Sc₃GaAl₄N₈ (space group No. 8) by DFT-HSE06 → volume 12 Å³/atom